First-principles data

ωB97M-V/SMD//B3LYP-D4 with no outer waters run on the aqueous equilibrium [Ni(H2O)6]²⁺ + C2F3O2⁻ ⇌ [Ni(C2F3O2)(H2O)5]⁺ + H2O, ligand, in any protonation state: trifluoroacetate (remark: this method missed its lab check; the method's mean absolute error on like measurements is 8.1 log units) finished: log10 of the binding constant at 25 °C = 3.6, standard Gibbs energy of reaction at 25 °C = -20.6 kJ/mol
LC-ωPBE-D3(BJ)/SMD//B3LYP-D4 with no outer waters run on the aqueous equilibrium [Ni(H2O)6]²⁺ + H2P2O7²⁻ ⇌ [Ni(H2P2O7)(H2O)5] + H2O, ligand, in any protonation state: pyrophosphate (remark: the same calculation in ωB97M-V/SMD missed its lab check; the method's mean absolute error on like measurements is 8.8 log units) finished: log10 of the binding constant at 25 °C = 11.9
r2SCAN-D4/SMD//B3LYP-D4 with 12 explicit outer waters run on complex formation in water according to [Ca(H2O)8]²⁺ + C6H5O7³⁻ = [Ca(C6H5O7)(H2O)5]⁻ + 3 H2O, ligand, in any protonation state: citrate (remark: the same calculation in ωB97M-V/SMD missed its lab check; the method's mean absolute error on like measurements is 1.9 log units) finished: log10 of the binding constant at 25 °C = 10.8
PBE0-D3(BJ)/SMD//B3LYP-D4 with 12 explicit outer waters run on complexation equilibrium [Zn(H2O)6]²⁺ + CHO2⁻ ⇌ [Zn(CHO2)(H2O)5]⁺ + H2O in water, ligand, in any protonation state: formate (remark: the same calculation in ωB97M-V/SMD missed its lab check; the method's mean absolute error on like measurements is 2.2 log units) finished: log10 of the binding constant at 25 °C = 2.6